DFT results

tetradymite-type SSb2Te2, temperature: 600, bands: hse06, carriers: electrons, doping: 19 by AMSET without the carriers' screening of phonons (r²SCAN's bands fitted to HSE06's, with spin-orbit coupling) -> Fröhlich scattering fraction for electrons in the impurity-free crystal at 600 K 94 %, intrinsic electron–polar-phonon scattering rate at 600 K 61.8 per ps, thermoelectric power from AMSET for 10¹⁹ electrons/cm³ at 600 K -145 uV/K
ZnHfN2 (P3m1) by Boltzmann equation in r²SCAN -> Wigner coherence term as a fraction of the total lattice thermal conductivity at 300 K (r2SCAN, Boltzmann transport) 2.48 %, ratio of maximum to minimum directional lattice thermal conductivity at 300 K from the Boltzmann transport equation with the r2SCAN functional 1.35, 300 K lattice thermal conductivity (LTC) in the lowest-κ direction from r2SCAN Boltzmann transport calculations 6.99 W m⁻¹ K⁻¹, average frequency-normalised phonon broadening at 300 K at the r2SCAN level 3.3 %, directionally averaged lattice thermal conductivity κL at 300 K from the r2SCAN phonon BTE 8.64 W m⁻¹ K⁻¹
Ti2VO5 (Cmcm) by r²SCAN+U -> incompressibility 191 GPa
FeMo2O8Tl (P-3) by HSE06, on the structure from r²SCAN+U -> ion-clamped dielectric constant 3.65
MoNdO4 (P21/c) by HSE06 hybrid DFT -> E_f -2.62 eV/atom
Be2CuGaTe4 (100) (I-4) by r2SCAN meta-GGA -> surface energy σ 0.72 J/m²
InLa2 (10-10) (P63/mmc) by DFT (PBEsol) -> work function 3.06 eV
HfO4Sn (Cmmm) by HSE06 hybrid DFT -> κ_lat (a axis, 300 K, HSE06 BTE) 28.09 W m⁻¹ K⁻¹, κ_lat along the b axis at 300 K from the phonon Boltzmann equation in HSE06 25.51 W m⁻¹ K⁻¹, κL,c (300 K, BTE, HSE06) 47.83 W m⁻¹ K⁻¹, phonon mean free path at which the normalized cumulative κL reaches 0.5 (BTE with HSE06, T = 300 K) 77.7 nm, κL,avg (300 K, isotopically pure, BTE, HSE06) 34.45 W m⁻¹ K⁻¹, four-phonon scattering fraction for heat-carrying phonons at 300 K (BTE, HSE06) 3.5 %
MgPdSr (P21/c) by r2SCAN meta-GGA -> shear modulus 19 GPa, elastic modulus 50 GPa
ordered Mg0.5Zn0.5O (P3m1), temperature: 300, mass of: Mg, mass: 65.4 by Boltzmann equation in r²SCAN, with Mg's mass set to 65.4 -> κl,avg (300 K, BTE, r2SCAN, mass of one element modified) 49.39 W m⁻¹ K⁻¹, lattice thermal conductivity along the most conductive direction at 300 K (BTE, r2SCAN, atomic mass of one element changed) 50.77 W m⁻¹ K⁻¹, κ_lat along the lowest-conductivity axis (T = 300 K, BTE, r²SCAN, mass of one atomic species changed) 46.64 W m⁻¹ K⁻¹, lattice thermal conductivity anisotropy κ_max/κ_min at 300 K with one element's mass changed (BTE, r2SCAN) 1.09, mean phonon thermal conductivity of the isotopically pure crystal at 300 K from the Boltzmann transport equation in r2SCAN, with the mass of one element altered 55.90 W m⁻¹ K⁻¹, r²SCAN BTE mode-averaged phonon linewidth normalized by frequency at 300 K with mass substitution on one element 0.74 %
B2O6SrZr (R-3) by HSE06 hybrid DFT -> theoretical lowest direct bandgap 6.52 eV
In4MgSc3 (I4/mmm) by DFT (PBEsol) -> V/N 21.5 Å^3/atom